First-principles data

| Compound | Space group | System | Theory | Cell volume per atom [Å3/atom] |
|---|---|---|---|---|
| ReSSe | P-3m1 | - | PBE+D3(BJ) | 17.9 |
| Ga4TeSeS2 | P3m1 | +2% uniaxial strain along [1-100] | PET-OMAD-S+D3(BJ) (machine-learned potential) | 22.8 |